We ran r²SCAN on orthorhombic MnAu$_{5}$Zn$_{2}$ (Pbam) and found that its near-Fermi-level density of states (DOS, window half-width ≈ 0.4 eV) is 0.328 states/eV per atom, its spin polarization near E$_{F}$ is -14.36 % and its largest single-site spin moment (m$_{max}$) is 4.244 Bohr magnetons. When Zr2Ag (I4/mmm) is calculated with GGA-PBEsol, the near-Fermi-level density of states (DOS, window half-width ≈ 0.4 eV) is 0.772 states/eV per atom. We ran rev-vdW-DF2 on monoclinic ZrNbI$_{6}$ (C2/m) and found that its near-Fermi-level density of states (DOS, window half-width ≈ 0.4 eV) is 0.710 states/eV per atom. When Ni substituting for Ir in Hf2MnIr (Fm-3m) (1 in 8) is calculated with mBEEF, the near-Fermi-level density of states (DOS, window half-width ≈ 0.4 eV) is 0.257 states/eV per atom and the spin polarization near E$_{F}$ is 5.77 %. We ran r²SCAN on lead substituting for tin (Pb$_\text{Sn}$) in tetragonal SnInO$_{4}$ (I-4m2) (1 in 5) and found that its near-Fermi-level density of states (DOS, window half-width ≈ 0.4 eV) is 1.048 states/eV per atom. We ran OFR2 on a neutral tantalum vacancy (V$_\text{Ta}$) in cubic TaFe$_{4}$Zn (F-43m) (24-atom cell) and found that its near-Fermi-level density of states (DOS, window half-width ≈ 0.4 eV) is 0.749 states/eV per atom, its spin polarization near E$_{F}$ is -13.18 %, its net μ$_{spin}$ per cell is 28.42 Bohr magnetons and its largest single-site spin moment (m$_{max}$) is 1.986 Bohr magnetons. When hexagonal Laves phase YOs$_{2}$ is calculated with LDA, the near-Fermi-level density of states (DOS, window half-width ≈ 0.4 eV) is 0.937 states/eV per atom. When a neutral antimony vacancy (V$_\text{Sb}$) (site 2 of 3) in monoclinic Cu$_{11}$Sb$_{3}$ (Pm) (28-atom cell) is calculated with r2SCAN+SOC, the near-Fermi-level density of states (DOS, window half-width ≈ 0.4 eV) is 0.296 states/eV per atom. When a neutral silicon vacancy (V$_\text{Si}$) (site 3 of 3) in monoclinic Hf$_{3}$Co$_{2}$Ni$_{4}$Si$_{6}$ (C2/m) (45-atom cell) is calculated with GGA-PBEsol, the near-Fermi-level density of states (DOS, window half-width ≈ 0.4 eV) is 0.657 states/eV per atom, the net μ$_{spin}$ per cell is 0.000 Bohr magnetons and the largest single-site spin moment (m$_{max}$) is 0.000 Bohr magnetons. When trigonal ordered Zr$_{0.5}$Ti$_{1.5}$C (P-3m1) is calculated with rev-vdW-DF2, the near-Fermi-level density of states (DOS, window half-width ≈ 0.4 eV) is 0.885 states/eV per atom. We ran LDA on molybdenum substituting for zirconium (Mo$_\text{Zr}$) (11-fold site) in hexagonal Zr$_{2}$Sn (P6$_{3}$/mmc) (1 in 24) and found that its near-Fermi-level density of states (DOS, window half-width ≈ 0.4 eV) is 0.753 states/eV per atom. When hexagonal SrAuAs (P-6m2) is calculated with GGA-PBEsol, the near-Fermi-level density of states (DOS, window half-width ≈ 0.4 eV) is 0.235 states/eV per atom. We ran vdW-DF2 on CsCl-type RhGa and found that its near-Fermi-level density of states (DOS, window half-width ≈ 0.4 eV) is 0.430 states/eV per atom. When a neutral tantalum-on-tungsten antisite defect (Ta$_\text{W}$) (site 1 of 2) in trigonal TaNb$_{3}$W$_{2}$C$_{3}$ (P3m1) (36-atom cell) is calculated with BLYP, the near-Fermi-level density of states (DOS, window half-width ≈ 0.4 eV) is 0.411 states/eV per atom. We ran r2SCAN+rVV10 on a neutral nickel vacancy (V$_\text{Ni}$) in rhombohedral BaNiCu$_{2}$ (R3m) (32-atom cell) and found that its near-Fermi-level density of states (DOS, window half-width ≈ 0.4 eV) is 0.554 states/eV per atom. When rhombohedral Mg$_{4}$Rh$_{3}$Ni (R-3m) is calculated with AM05, the near-Fermi-level density of states (DOS, window half-width ≈ 0.4 eV) is 0.660 states/eV per atom. When a neutral Ce vacancy in CeCo3B2 (P6/mmm) (36-atom cell) is calculated with HSE06, the near-Fermi-level density of states (DOS, window half-width ≈ 0.4 eV) is 0.343 states/eV per atom. We ran LDA on iridium substituting for platinum (Ir$_\text{Pt}$) in tetragonal Ti$_{2}$Pt$_{2}$Pd (P4/mbm) (1 in 12) and found that its near-Fermi-level density of states (DOS, window half-width ≈ 0.4 eV) is 0.739 states/eV per atom. We ran HSE12s on orthorhombic PdAg$_{2}$ (Pnma) and found that its near-Fermi-level density of states (DOS, window half-width ≈ 0.4 eV) is 0.246 states/eV per atom. When a neutral tungsten-on-tantalum antisite defect (W$_\text{Ta}$) in trigonal TaWSSe$_{3}$ (P-3m1) (36-atom cell) is calculated with MS-PBEl, the near-Fermi-level density of states (DOS, window half-width ≈ 0.4 eV) is 0.316 states/eV per atom. We ran r²SCAN on monoclinic Rh$_{3}$Al$_{4}$ (C2/m) and found that its near-Fermi-level density of states (DOS, window half-width ≈ 0.4 eV) is 0.408 states/eV per atom. When Al substituting for Ge (5-fold site) in CaZn4Ge3 (P4/mmm) (1 in 12) is calculated with HISS, the near-Fermi-level density of states (DOS, window half-width ≈ 0.4 eV) is 0.135 states/eV per atom. We ran HSE06 on a neutral hafnium vacancy (V$_\text{Hf}$) in rhombohedral Be$_{17}$Hf$_{2}$ (R-3m) (38-atom cell) and found that its near-Fermi-level density of states (DOS, window half-width ≈ 0.4 eV) is 0.144 states/eV per atom. We ran optB88-vdW on a neutral carbon interstitial (C$_\text{i}$) in monoclinic BaZnBiSb (C2/m) (32-atom cell) and found that its near-Fermi-level density of states (DOS, window half-width ≈ 0.4 eV) is 0.250 states/eV per atom.